First-principles data

Compound & Symmetry & Case & Functional & Remark & Result \\
\hline
hydroxylated α-cristobalite SiO$_2$(101) (single silanols, 4.9 OH/nm²) & - & band of the antisymmetric Hf-Cl stretch of Cl bonded to Hf (mixed with the skeletal bend at Hf bonded to two Cl and three O; 2 modes per cell) at the reacting site after the step O-HfCl3* + iPrOH → O-HfCl2(OiPr)* + HCl (earlier: HfCl4 binds at O-H and loses Cl as HCl), simulation cell of 1.6 nm² & r²SCAN+rVV10 & such values missed their lab check in r2SCAN+rVV10; the product may have lower forms; less sure, as it couples to atoms that were held & mean harmonic wavenumber weighted by IR intensity 345 cm^-1; harmonic freq. (deuterated, H → D) 335 cm^-1 \\
La$_2$Si$_2$O$_7$ glass & - & reaction La-O + NH3 → La-NH2 + H-O of one molecule with one La-O bond, one representative site: d(La–O) = 2.68 Å, attacked La neighbors 7 O, leaving O neighbors 1 Si + 3 La, ∠La–O–X = 88°, 102°, 105° from this bond & r²SCAN+rVV10 & a learned potential made the glass; other bonds change too; rough, as the saddle's unstable mode wasn't resolved; includes a lasting rearrangement of the glass; a higher saddle may lie on the way & zero-point vibrational energy (ZPVE) correction to the saddle-point energy relative to the free molecule and the gas-free glass 0.06 eV \\
aqueous H$_2$O$_2$ oxidation of Si–H in Si(SiH$_3$)(OH)$_2$-H with NH$_3$ present, a cluster model of Si & - & +3 explicit H2O, [preassociated etchant] = 1 M, stepwise oxidation & LC-ωPBE-D3(BJ)/SMD//B3LYP-D4 & this method missed its lab check & Gibbs free energy of the reactant complex relative to the separated reactants at 25 °C 25.9 kJ mol⁻¹; ΔG$_{TS1}$ relative to the sum of the isolated reactants (Si–O bond making, T = 25 °C) 56.0 kJ mol⁻¹; ΔG of the adduct intermediate with respect to the separate reactants at 25 °C 30.6 kJ mol⁻¹; relative Gibbs energy of TS2 at 25 °C (forming H-O, breaking Si-H and O-O, transferring H, separated reactants = 0) 96.7 kJ mol⁻¹; ΔG(separated reactants → product complex) at 25 °C -425.9 kJ mol⁻¹ \\
a-In–Ga–Zn–O with cation ratio In:Ga:Zn = 1:3:2 & - & hydroxyl's H at interstitial H (charge +1) & r2SCAN meta-GGA & such values missed their lab check, which had only other elements; a learned potential made the glass; some sites include a lasting rearrangement of the glass & mean abs(C_Q) for ²H over the 3 sites whose O is coordinated to 1 Ga + 2 Zn 0.200 MHz; mean abs(C_Q) for ²H over the 6 sites whose O is coordinated to 1 In + 1 Ga 0.242 MHz; size of the quadrupole coupling C_Q of ²H (mean over the 4 sites where its O is bonded to 1 In, 1 Ga and 1 Zn) 0.260 MHz; mean abs(C_Q) for ²H over the 3 sites whose O is coordinated to 1 In + 1 Zn 0.246 MHz; mean abs(C_Q) for ²H over the 5 sites whose O is coordinated to 1 In + 2 Zn 0.255 MHz \\
polar orthorhombic ZrO$_2$ (space group Pca2_1) with 6.25% of the cations replaced by Nb and 3.12% of the anions replaced by N & - & fully relaxed, one Zr$_{30}$Nb$_2$O$_{62}$N$_2$ SQS, uniform shift-across (SA) switching path through Pbcm, O passing through the cation planes & r²SCAN+rVV10 & not checked against measurements & ΔE$_{sw}$ (switching barrier) 126.9 meV per formula unit; energy of the switched state relative to the initial state, with the dopant sites unchanged 8.2 meV per formula unit; switched charge density along c divided by two (P$_s$) 66.2 μC/cm2 \\
hydroxylated monoclinic ZrO2(001), with 7.5 bridging OH per nm² & - & band of the O-H stretch of weakly hydrogen-bonded OH bonded to two Zr (2 modes per cell) at the reacting site after the step O-H* + HfCl4 → O-HfCl3* + HCl, 1.1 nm² cell & GGA-PBEsol & the product may have lower forms & mean bond distance of the stretching bonds 0.978 Å \\
a-In–Ga–Zn–O with cation ratio In:Ga:Zn = 3:1:2 & - & O atom (bonded to 2 In, 1 Ga and 1 Zn; 3.24 Å from the defect) at an O vacancy holding two H (charge +2; as one H on metal and a hydroxyl; the missing O was bonded to 4 In; nearest metals In at 2.1 Å, In at 2.3 Å, In at 2.3 Å, In at 2.6 Å and Ga at 3.5 Å) & HSE06 on r²SCAN geometries & such values missed their lab check; a learned potential made the glass & C_Q(¹⁷O) 3.90 MHz \\
zinc-blende GaP & F$\bar{4}$3m & S interstitial defect, at the energy minimum of the migration path & r2SCAN meta-GGA & not checked against measurements & relaxation volume in charge state 0 22.0 Å^3 \\
Ti$_2$CN & I4$_1$/amd & vacancy-mediated migration of Bi, alloy with ordered site occupancy, diffusing atom at a Ti lattice site, forming a pair with a missing Ti atom & optB86b-vdW on r²SCAN geometries & the same calculation in r2SCAN missed its lab check & extrinsic diffusion activation energy (fixed vacancy concentration) 3.84 eV \\
antipolar orthorhombic (Pbca) ZrO2 with La on 6.25% of the cation sites and Ta on 6.25% of the cation sites & - & clamped to the polar phase's (001) plane at +2% biaxial strain, in its own lowest orientation, one quasi-random Zr28La2Ta2O64 cell & r2SCAN meta-GGA & not checked against measurements & minimum pseudocubic lattice parameter 4.996 Å; intermediate pseudocubic lattice constant 5.210 Å; largest pseudocubic lattice parameter 5.415 Å \\
Si(CH$_2$SiH$_3$)(OH)$_2$–NHSiH$_3$ + H2O (aqueous Si–N cleavage assisted by NH$_3$, SiCN cluster model) & - & microsolvated by 3 extra waters, 1 mol/L etchant, associative route & ωB97M-V/SMD//B3LYP-D4 & this method missed its lab check & relative electronic energy of the product complex (separated reactants set to zero) -79.9 kJ mol⁻¹ \\
α-Al2O3 & R-3c & Mg on Al's site next to Zr on Al's site, charge -1, spin 1/2, about C1 symmetry, nucleus: Al with 6 O at 1.78 to 2.00 Å, 3.62 Å from the atom with the most spin & r²SCAN on HSE06 geometries & the isotropic part lacks core polarization & a$_{iso}$(²⁷Al) 28.0 MHz; ²⁷Al anisotropic hyperfine constant b (A∥ = a + 2b) 1.21 MHz \\
Ga$_2$O$_3$ in the amorphous phase & - & O atom (bonded to 3 Ga at 1.85 to 2.01 Å), pristine, quenched model 8 & r2SCAN meta-GGA & such values missed their lab check; a learned potential made the glass & C_Q(¹⁷O) 5.66 MHz; asymmetry parameter of the nuclear quadrupole interaction 0.21 \\
amorphous In-Zn-O with In:Zn = 1:2 & - & O atom (bonded to 2 In and 2 Zn; 2.74 Å from the defect) at an O vacancy holding two H (charge +2; as one H on metal and a hydroxyl; the missing O was bonded to 2 In and 2 Zn; nearest metals In at 2.1 Å, Zn at 2.1 Å, Zn at 2.4 Å, In at 2.8 Å and Zn at 3.0 Å) & r2SCAN meta-GGA & such values missed their lab check; a learned potential made the glass; the sign means little, as η is near 1 & C_Q(¹⁷O) 1.78 MHz; asymmetry parameter of the nuclear quadrupole interaction 0.93 \\
monoclinic HfO$_2$ & P2$_1$/c & Ba-Ti pair (Ba$_\text{Hf}$–Ti$_\text{Hf}$), charge -3, spin 1/2, about C1 symmetry, nucleus: O with 1 Ti at 1.83 Å, 1 Hf at 2.03 Å and 1 Ba at 2.40 Å, 1.83 Å from the atom with the most spin & HSE06 hybrid DFT & - & local p-channel spin population (PAW-sphere projection) -0.019 electrons \\
amorphous In-Zn oxide (In:Zn = 5:1) & - & O atom (of a hydroxyl; neighbours In at 2.10 Å (which has 4 O), In at 2.29 Å (6 O), In at 2.38 Å (6 O); H at 1.002 Å; 1.0 Å from the defect) at interstitial H (charge +1; as a hydroxyl; nearest metals In at 2.5 Å, In at 2.7 Å, In at 2.8 Å, In at 2.8 Å and In at 2.9 Å), 1 eV broadening, energy scale calibrated to ZnO's measured peak & LAK with a full core hole on r²SCAN geometries & not checked against measurements; a learned potential made the glass & O K-edge XAS peak cross-section (1st of 2 peaks) 0.71 Mb; cross section at the 2nd of 2 maxima in the O K-edge NEXAFS 1.41 Mb \\
individual gold adatom on the surface of monolayer 1T-PtS$_2$ & - & - & transition-state theory on rev-vdW-DF2 with r²SCAN+rVV10's prefactor & the same calculation in r2SCAN+rVV10 missed its lab check on barriers & hop frequency per pathway in the easiest direction at 25 °C 7.9e+08 s⁻¹; hop frequency per pathway in the easiest direction at 100 °C 3.2e+09 s⁻¹; hop frequency per pathway in the easiest direction at 250 °C 1.5e+10 s⁻¹; hop frequency per pathway in the easiest direction at 400 °C 3.7e+10 s⁻¹ \\
Hf$_2$Si$_2$O$_5$N$_2$ glass & - & reaction Si-O + HCl → Si-Cl + H-O of one molecule with one Si-O bond, at one 1.7 Å bond picked as typical, with the attacked Si bonded to 3 O and 1 N, and the leaving O to 2 Si and 1 Hf at angles of 121° and 127° to the bond, before the molecule comes & r²SCAN+rVV10 & a learned potential made the glass & atoms-in-molecules (AIM) charge on the Si undergoing attack 3.20 e; Bader effective charge of the departing O atom -1.63 e \\
low-density amorphous structure of InGaZnO$_4$ at 5.24 grams per cubic centimetre & - & In atom (neighbours O at 2.01, 2.07, 2.10 and 2.11 Å; nearest metal Zn at 3.02 Å; 4.81 Å from the defect) at an O vacancy holding one H (charge 0; as H on metal; the missing O was bonded to 2 In and 2 Zn; nearest metals Zn at 1.8 Å, Zn at 2.0 Å, Ga at 3.3 Å, In at 3.3 Å and In at 3.4 Å) & r2SCAN meta-GGA & not checked against measurements; a learned potential made the glass; it may ionize in a larger cell; this method's Ga and In couplings were 30 to 70% too small in two measured radicals; the isotropic part lacks core polarization; this form is never the stable one in HSE06 & isotropic hyperfine constant A$_{iso}$ of ¹¹⁵In 72.1 MHz; ¹¹⁵In HFCC (smallest-magnitude principal component) 71.4 MHz; intermediate-magnitude principal value of the ¹¹⁵In hyperfine tensor 71.6 MHz; ¹¹⁵In hyperfine coupling tensor principal component (largest in magnitude) 73.4 MHz \\
O-atom transfer Rh(CH$_2$CHCH$_2$)(CO)$_2$(g) + N$_2$O(g) → RhO(CH$_2$CHCH$_2$)(CO)$_2$(g) + N$_2$(g) & - & - & ωB97X-D3(BJ) & - & Δ‡S at 298 K and 1 bar (singlet PES, referenced to separated reactants) -130.0 J/(mol K); ΔE$_{ZPE}$ (singlet TS minus separated reactants) -7.5 kJ mol⁻¹ \\
Ru & P6$_3$/mmc & W impurity on the (0001) surface, W replacing one edge Ru atom every 8.1 Å along the close-packed, square-faceted A step, on unreconstructed vicinal (01$\bar{1}$9) with alternating A and B steps an average of 10.5 Å apart & r²SCAN+rVV10 on rescaled PBEsol geometries & - & local magnetic moment on W 0.0 μ_B \\
MgO & Fm$\bar{3}$m & Ga-Ti pair (Ga$_\text{Mg}$–Ti$_\text{Mg}$), charge -1, spin 1, about C2v symmetry, nucleus: O with 5 Mg at 2.08 to 2.12 Å and 1 Ti at 2.28 Å, 2.28 Å from the atom with the most spin, mean of 2 alike & HSE06 hybrid DFT & - & isotropic hyperfine parameter a for ¹⁷O 1.00 MHz; electron–nuclear dipolar coupling constant T for ¹⁷O (A∥ = A$_{iso}$ + 2T) -1.00 MHz; ¹⁷O quadrupolar coupling constant C$_Q$ -0.47 MHz; nuclear quadrupole coupling asymmetry η 0.01; Voronoi spin population of the atom 0.019 electrons \\
amorphous In-Ga-O with In:Ga = 2:1 & - & Ga atom (bonded to 4 O at 1.81 to 1.86 Å), pristine, quenched model 5 & r2SCAN meta-GGA & such values missed their lab check; a learned potential made the glass & NQCC C_Q for Ga-71 18.1 MHz; asymmetry parameter of the nuclear quadrupole interaction 0.33 \\
Co atom dissolved interstitially in amorphous HfAl$_2$O$_5$ & - & mean of per-cell minimum-energy sites & r2SCAN meta-GGA & not checked against measurements; a learned potential made the glass & (+2/+3) triple donor level above the valence band 0.83 eV; (+1/+2) double donor level above the valence band 2.77 eV; (0/+1) donor level above the valence band 3.79 eV; acceptor ionization energy (−1/0) 4.13 eV \\